First-principles data

* Ba$_{2}$FeTaO$_{6}$ (barium iron tantalum oxide) [P4/mmm], shear strain of +1.5% between the [001] and [110] directions: GGA-PBE magnetic moment per atom 0.41 μ_B/atom
* CoZn3O4 [Pm]: GGA-PBEsol magnetic moment per atom 0.00 μ_B/atom
* Fe3O5 [Amm2], +3% shear strain between [010] and [100]: GGA-PBE magnetic moment per atom 0.81 μ_B/atom
* Eu$_{2}$Co$_{3}$Ni$_{9}$As$_{7}$ (europium cobalt nickel arsenide) [P$\bar{6}$]: PBE+U magnetic moment per atom 0.00 μ_B/atom